Simulation summary

orthorhombic IrSi [#62], (102)-oriented surface, outer planes as cut: Ir/Si/Ir/Si at depths of 0.0/0.6/0.9/1.0 Å, axes: 5.6 × 3.3 × 6.3 Å by optB88-vdW//rev-vdW-DF2 (remark: not checked against measurements) => surface energy 2.27 J/m2
M-phase (P21/c) Hf$_{0.5}$Zr$_{0.5}$O$_{2}$ (011) film with 8 layers of metal ions and vacuum on both sides, Hf and Zr in alternate planes, with 3 × (O replaced by 2 F) on each face per 38 Å² cell by LDA on r²SCAN+rVV10 geometries (remark: not checked against measurements) => surface energy (mean of both faces, relative to the crystal and free HF and H2O at 0 K) -0.81 J/m2, energy relative to the bulk monoclinic (P21/c) phase and free HF and H2O at 0 K -238.0 meV per cation, energy change from the bare film (per O replaced by 2 F, taking up HF and giving off H2O, negative if favorable) -2.009 eV, magnitude of the difference between its faces' vacuum levels 0.06 eV
orthorhombic SiTi [#62], (100)-oriented surface, outer planes as cut: Si/Si/Ti/Ti at depths of 0.0/0.6/1.4/2.4 Å, axes: 6.5 × 3.6 × 5.0 Å by r²SCAN+rVV10//rev-vdW-DF2 (remark: not checked against measurements) => surface energy (at mid-range chemical potentials) 2.40 J/m2
anatase TiO$_{2}$ (001) (bulk I41/amd, free-standing slab, 6 cation layers), 2×2 cell, with 3 NH3 taken up on each face per 57 Å² cell by PBEsol on r²SCAN+rVV10 geometries (remark: not checked against measurements) => surface energy (mean of both faces, relative to the crystal and free NH3 at 0 K) 0.38 J/m2, energy change from the bare film (per NH3 taken up, negative if favorable) -0.859 eV
M-phase (P21/c) HfO$_{2}$ ($\bar{1}$11) film with 5 layers of metal ions and vacuum on both sides, at -3% biaxial strain, bare by LDA on r²SCAN+rVV10 geometries (remark: not checked against measurements) => surface energy (mean of both faces, relative to the equally strained crystal) 1.32 J/m2, energy relative to the bulk monoclinic (P21/c) phase without strain 384.5 meV per cation, energy of the equally strained crystal that it was cut from relative to the bulk monoclinic (P21/c) phase without strain 47.2 meV per cation, magnitude of the difference between its faces' vacuum levels 0.00 eV
a free-standing (001) film of 6 cation layers cut from monoclinic (P21/c) ZrO2, with 4 H2O taken up on each face per 27 Å² cell by LDA on r²SCAN+rVV10 geometries (remark: the same calculation in r2SCAN+rVV10 missed its lab check) => surface energy (mean of both faces, relative to the crystal and free H2O at 0 K) -1.72 J/m2, energy change from the bare film (per H2O taken up, negative if favorable) -1.489 eV
a free-standing (100) film of 6 cation layers cut from rutile (P42/mnm) SnO2, 2×1 cell, with 2 HCl taken up on each face per 30 Å² cell by r²SCAN+rVV10 (remark: not checked against measurements) => surface energy (mean of both faces, relative to the crystal and free HCl at 0 K) -0.35 J/m2, energy relative to the bulk rutile (P42/mnm) phase and free HCl at 0 K -110.9 meV per cation, energy change from the bare film (per HCl taken up, negative if favorable) -1.928 eV
orthorhombic Ni$_{2}$Si [#62], (110)-oriented surface, outer planes as cut: Ni/Ni/Si/Si at depths of 0.0/0.4/0.5/0.7 Å, axes: 5.0 × 3.7 × 7.0 Å by rev-vdW-DF2 (remark: not checked against measurements) => surface energy 2.21 J/m2
freestanding GaN thin film with (0001) orientation and 10 cation layers derived from the wurtzite structure (P63mc), 2×2 cell, with 3 × (F⁻ added on the positive face and H⁺ added on the negative face) per 35 Å² cell by PBEsol on r²SCAN+rVV10 geometries (remark: not checked against measurements) => surface energy (mean of both faces, relative to the crystal and free HF at 0 K) 0.17 J/m2, energy relative to the bulk wurtzite (P63mc) phase and free HF at 0 K 18.5 meV per cation, energy change from the bare film (per pair of charges put on the faces, taking up HF, negative if favorable) -4.344 eV
cubic AlRu [#221], (3 3 $\bar{1}$) face, unreconstructed, vicinal to (110), lowest-energy edge termination in PBEsol at midway chemical potentials, whose least coordinated atom is Al with 7 neighbours, with 0.5 more Al atoms per period than the crystal and its terraces would have by PBEsol (remark: not checked against measurements) => surface energy (chemical potentials midway between the pure elements' limits) 2.53 J/m2
CoSi$_{2}$, (331)-oriented surface, fluorite structure, unreconstructed, terrace ending in a whole Si-Co-Si layer, vicinal to (111), second lowest-energy edge termination in PBEsol at midway chemical potentials, whose least coordinated atom is Si with 4 neighbours, with 1 more Si atom per period than the crystal and its terraces would have by RPBE on rescaled PBEsol geometries (remark: not checked against measurements) => surface energy (chemical potentials midway between the pure elements' limits) 1.83 J/m2
Ir [Fm-3m], (335) surface, unreconstructed, vicinal to (111) by RPBE on rescaled PBEsol geometries (remark: not checked against measurements) => surface energy 2.38 J/m2
cubic AlNi [#221], (6 $\bar{1}$ 1) face, unreconstructed, vicinal to Al-ended (100), lowest-energy edge termination in PBEsol at midway chemical potentials, whose least coordinated atom is Al with 7 neighbours, with 1 fewer Al atom per period than the crystal and its terraces would have by RPBE on rescaled PBEsol geometries (remark: not checked against measurements) => surface energy (chemical potentials midway between the pure elements' limits) 1.88 J/m2
cubic Al$_{2}$Pt [#225], (210)-oriented surface, outer planes as cut: Pt/Al2/Pt/Al2 at depths of 0.0/0.7/1.3/2.0 Å by optB88-vdW//rev-vdW-DF2 (remark: not checked against measurements) => surface energy (at mid-range chemical potentials) 1.77 J/m2
Si$_{2}$W, (2 2 $\bar{1}$) face, C11b structure, unreconstructed, vicinal to (110), lowest-energy edge termination in PBEsol at midway chemical potentials, whose least coordinated atom is Si with 5 neighbours, with 1 more Si atom per period than the crystal and its terraces would have by LDA on rescaled PBEsol geometries (remark: not checked against measurements) => surface energy (chemical potentials midway between the pure elements' limits) 2.57 J/m2
cubic Mo [#229], (9 9 $\bar{2}$) face, unreconstructed, vicinal to (110) by PBEsol (remark: not checked against measurements) => surface energy 3.30 J/m2